Q: What does HSE06 on r²SCAN geometries give for SiGe (F-43m) with Be replacing 3.12% of the Si atoms (7.3×10²⁰ cm⁻³) (ordered-alloy model without spin-orbit coupling, periodic arrangement of neutral dopant atoms, undoped bulk r2SCAN cell dimensions) (remark: not checked against measurements)?
A: The energy of the conduction valley at L relative to the band edge (undoped host) is 0.427 eV and the change on doping in the energy of the conduction valley at L relative to the band edge is 0.013 eV.

Q: What does HSE06 on r²SCAN geometries give for the F-43m phase of GaAs with P-for-As substitution at 6.25% of the As positions (doping level 1.4×10²¹ cm⁻³) (neutral dopants on a regular lattice, r2SCAN cell of the dopant-free crystal, SOC off) (remark: not checked against measurements)?
A: The energy of the conduction valley at L relative to the band edge (undoped host) is 0.414 eV and the change on doping in the energy of the conduction valley at L relative to the band edge is -0.006 eV.

Task: estimate the LAK on r²SCAN geometries result for GaSb (F-43m) with N replacing 3.12% of the Sb atoms (5.5×10²⁰ cm⁻³) (periodically repeated neutral impurity, at the pure host's r2SCAN+rVV10 lattice constants, SOC not included) (remark: not checked against measurements; the doped cell is a semimetal).
Answer: energy of the conduction valley at L relative to the band edge (undoped host) 0.126 eV and energy of the conduction valley at 0.81 of the way from Γ to X relative to the band edge (undoped host) 0.455 eV

Task: estimate the r2SCAN result for GaP (F-43m) with O on 1.56% of the P sites (3.9×10²⁰ cm⁻³) (periodic array of neutral dopants, at the undoped r2SCAN lattice, no spin-orbit coupling) (remark: not checked against measurements).
Answer: energy of the conduction valley at L relative to the band edge (undoped host) 0.184 eV, change on doping in the energy of the conduction valley at L relative to the band edge 0.001 eV, energy of the conduction valley at Γ relative to the band edge (undoped host) 0.486 eV and change on doping in the energy of the conduction valley at Γ relative to the band edge 0.042 eV

Task: estimate the r2SCAN result for AlSb (F-43m) with O replacing 3.12% of the Sb atoms (5.4×10²⁰ cm⁻³) (neutral dopants repeated periodically, r2SCAN-rVV10 lattice constants of the undoped host, site symmetry 3m, SOC neglected) (remark: not checked against measurements).
Answer: energy of the conduction valley at L relative to the band edge (undoped host) 0.229 eV, change on doping in the energy of the conduction valley at L relative to the band edge 0.058 eV and energy of the conduction valley at Γ relative to the band edge (undoped host) 0.626 eV

Task: estimate the TASK on r²SCAN geometries result for SiGe (F-43m) with Mn replacing 1.56% of the Si atoms (3.7×10²⁰ cm⁻³) (ordered-alloy model without spin-orbit coupling, periodic arrangement of neutral dopant atoms, undoped bulk r2SCAN cell dimensions) (remark: not checked against measurements; its carriers are neither clearly free nor bound).
Answer: energy of the conduction valley at L relative to the band edge (undoped host) 0.541 eV and change on doping in the energy of the conduction valley at L relative to the band edge -0.005 eV

Q: What does r2SCAN give for AlSb (F-43m) with C replacing 1.56% of the Sb atoms (2.7×10²⁰ cm⁻³) (periodically repeated neutral impurity, at the pure host's r2SCAN+rVV10 lattice constants, SOC not included) (remark: not checked against measurements)?
A: The energy of the conduction valley at L relative to the band edge (undoped host) is 0.229 eV, the change on doping in the energy of the conduction valley at L relative to the band edge is 0.048 eV, the energy of the conduction valley at Γ relative to the band edge (undoped host) is 0.626 eV and the change on doping in the energy of the conduction valley at Γ relative to the band edge is 0.077 eV.